the reaction Al(N(CH3)2)(CH3)* → Al(CH3)* + N(CH3)2* on Al-terminated γ-TiAl(110) by r²SCAN+rVV10//rev-vdW-DF2 (remark: the same calculation in rev-vdW-DF2 missed its lab check; the slab's lower magnetic state isn't used) => reaction barrier measured from the adsorbed reactant 0.79 eV
reaction Mo((CH3)3CN)(N(CH3)2)* → Mo(N(CH3)2)* + (CH3)3CN* on Si-terminated Mo3Si(110) by optB88-vdW//rev-vdW-DF2 (remark: the same calculation in rev-vdW-DF2 missed its lab check; the barrier may be too low, as DFT didn't follow the whole path) => reaction barrier measured from the adsorbed reactant 1.06 eV
CH<sub>2</sub>CHCH(a) → CHCHCH(a) + H(a) on the Mo(110) facet by optB88-vdW//rev-vdW-DF2 (remark: the same calculation in rev-vdW-DF2 missed its lab check) => reaction barrier measured from the adsorbed reactant 0.41 eV
reaction HMe-amd* → Me-amd* + H* on Al/Rh-terminated RhAl(110), HMe-amd: N,N'-dimethylacetamidine, Me-amd: N,N'-dimethylacetamidinate by rev-vdW-DF2 (remark: this method missed its lab check) => reaction barrier measured from the adsorbed reactant 0.43 eV, transition-state energy referenced to the vapor-phase reactant -0.96 eV
reaction Ti(N(CH3)2)2Cl2* → Ti(CH3NCH2)(N(CH3)2)Cl2* + H* on N/Ti-terminated TiN(100) by optB88-vdW//rev-vdW-DF2 (remark: the same calculation in rev-vdW-DF2 missed its lab check; the barrier may be too low, as DFT didn't follow the whole path) => reaction barrier measured from the adsorbed reactant 1.74 eV, transition-state energy referenced to the vapor-phase reactant -1.88 eV
reaction Rh(cod)(Cp)* → Rh(cyclo[CH2CH2CHCHCH2CHCHCH])(Cp)* + H* on Rh(111) precovered with 5.1 H per nm², 1.57 nm² cell, cod: 1,5-cyclooctadiene by RPBE//rev-vdW-DF2 (remark: the reactant is unbound in this method, so this means little) => reaction barrier measured from the adsorbed reactant 0.92 eV
dissociation of adsorbed CH<sub>3</sub>CH<sub>2</sub>CH into adsorbed CH<sub>3</sub>CH<sub>2</sub>C and H on the Co/Si-terminated CoSi(100) surface by optB88-vdW//rev-vdW-DF2 (remark: the same calculation in rev-vdW-DF2 missed its lab check) => reaction barrier measured from the adsorbed reactant 0.68 eV
cleavage of chlorine from surface-bound SiClF<sub>3</sub>, with SiF<sub>3</sub> and Cl both staying adsorbed, on NiSi<sub>2</sub>(111) terminated by silicon by optB88-vdW//rev-vdW-DF2 (remark: the same calculation in rev-vdW-DF2 missed its lab check) => reaction barrier measured from the adsorbed reactant 0.70 eV, transition-state energy referenced to the vapor-phase reactant 0.35 eV
the reaction cyclo[C(C)CCC(C)CHCH]* → CCCHCHC(C)CC* on Ru(10-15) by RPBE//rev-vdW-DF2 => reaction barrier measured from the adsorbed reactant 1.05 eV
SiH<sub>2</sub>I<sub>2</sub>* -> SiHI<sub>2</sub>* + H* on PtSi(011) with Si termination, in the b < a < c setting by optB88-vdW//rev-vdW-DF2 (remark: the same calculation in rev-vdW-DF2 missed its lab check; the barrier may be too low, as DFT didn't follow the whole path) => reaction barrier measured from the adsorbed reactant 0.46 eV, transition-state energy referenced to the vapor-phase reactant -0.21 eV
H elimination from adsorbed cyclo[C(CH<sub>2</sub>CH<sub>3</sub>)(SiH)CHCHCHCH] to adsorbed cyclo[C(CH<sub>2</sub>CH<sub>3</sub>)(Si)CHCHCHCH] plus adsorbed H on the Si-terminated CoSi<sub>2</sub>(111) surface by rev-vdW-DF2 (remark: this method missed its lab check) => reaction barrier measured from the adsorbed reactant 0.97 eV
reaction Ir(EtCp)(cod)* → Ir(cyclo[C(CHCH3)CHCHCHCH])(cod)* + H* on Ir(211), cod: 1,5-cyclooctadiene by r²SCAN+rVV10//rev-vdW-DF2 (remark: the same calculation in rev-vdW-DF2 missed its lab check) => reaction barrier measured from the adsorbed reactant 0.70 eV, transition-state energy referenced to the vapor-phase reactant -4.44 eV